{"compound": "hexagonal NiCu2Sn2", "space_group": "P-6m2", "method": "HSE12s", "lowest zone-center optical phonon frequency (negative if imaginary) [1/cm]": 86.76}
{"compound": "YPtAuAg", "space_group": "I-4m2", "system": "+1% uniaxial strain along [001], other dimensions held", "method": "DFT-PBEsol", "lowest zone-center optical phonon frequency (negative if imaginary) [1/cm]": 90.92}
{"compound": "V4GaSnC2", "space_group": "P-6m2", "system": "on the lattice of V4GaGeC2", "method": "DFT-HSE06", "lowest zone-center optical phonon frequency (negative if imaginary) [1/cm]": 105.8}
{"compound": "tetragonal Au2HgPbTe4", "space_group": "I-42m", "method": "DFT-r2SCAN", "lowest zone-center optical phonon frequency (negative if imaginary) [1/cm]": 21.46}
{"compound": "YZrAs2", "space_group": "R-3m", "method": "optB88-vdW", "lowest zone-center optical phonon frequency (negative if imaginary) [1/cm]": 128.2}
{"compound": "ScInN2", "space_group": "P4/nmm", "method": "DFT (LDA)", "lowest zone-center optical phonon frequency (negative if imaginary) [1/cm]": 117.0}
{"compound": "hexagonal SbTeCl", "space_group": "P63mc", "method": "rev-vdW-DF2", "lowest zone-center optical phonon frequency (negative if imaginary) [1/cm]": 22.86, "mean phonon thermal conductivity κph at a temperature of 300 K [W m⁻¹ K⁻¹]": 2.249, "κL (⊥ c, 300 K) [W m⁻¹ K⁻¹]": 2.962, "c-axis lattice thermal conductivity at 300 K [W m⁻¹ K⁻¹]": 0.824, "average lattice thermal conductivity of the isotopically pure crystal at 300 K [W m⁻¹ K⁻¹]": 2.266}
{"compound": "monoclinic SrCaSe4", "space_group": "P2/c", "method": "DFT-HSE06", "lowest zone-center optical phonon frequency (negative if imaginary) [1/cm]": 30.38}
{"compound": "monoclinic MgSnO3", "space_group": "P21/m", "system": "-0.8% uniaxial strain parallel to [010]", "method": "DFT-r2SCAN", "lowest zone-center optical phonon frequency (negative if imaginary) [1/cm]": 93.37}
{"compound": "A15 V3Sn", "system": "uniaxial strain ∥ [110]: -1.5%, transverse dimensions constant", "method": "DFT-r2SCAN", "lowest zone-center optical phonon frequency (negative if imaginary) [1/cm]": 95.46}
{"compound": "AuIrTe2", "space_group": "R-3m", "method": "PET-OMat-S (machine-learned potential)", "lowest zone-center optical phonon frequency (negative if imaginary) [1/cm]": 56.37}
{"compound": "ScZrRh2", "space_group": "Fm-3m", "method": "SG4", "lowest zone-center optical phonon frequency (negative if imaginary) [1/cm]": 126.5}
{"compound": "purple gold (AuAl2)", "system": "(111) in-plane biaxial strain of -0.5%", "method": "HSEsol+SOC", "lowest zone-center optical phonon frequency (negative if imaginary) [1/cm]": 238.5}
{"compound": "cubic Sc3CuO", "space_group": "Pm-3m", "method": "SevenNet-l3i5 (machine-learned potential)", "lowest zone-center optical phonon frequency (negative if imaginary) [1/cm]": 57.98}
{"compound": "orthorhombic SnGe5Si2", "space_group": "Cmm2", "system": "biaxially strained by +4.5% in the (001) plane, cell otherwise fixed", "method": "DFT-PBEsol", "lowest zone-center optical phonon frequency (negative if imaginary) [1/cm]": 71.29}
{"compound": "trigonal Na2ThSb2", "space_group": "P-3m1", "method": "DFT-HSE06", "lowest zone-center optical phonon frequency (negative if imaginary) [1/cm]": 87.96}